1. L10 PdHg: WC electronic DOS in a window of about ±0.2 eV centered on the Fermi energy 0.272 states/eV per atom, mean Fermi velocity ⟨v_F⟩ 9.672 10⁵ m/s
2. Co1 Fe1 Pd1 Ru1 in Pmmm, on the lattice of FeCoPdNi: DFT (PBE) electronic DOS in a window of about ±0.2 eV centered on the Fermi energy 1.141 states/eV per atom, mean Fermi velocity ⟨v_F⟩ 3.186 10⁵ m/s, spin polarization ratio near the Fermi energy 14.99 %, maximum atom-resolved spin moment 2.355 μB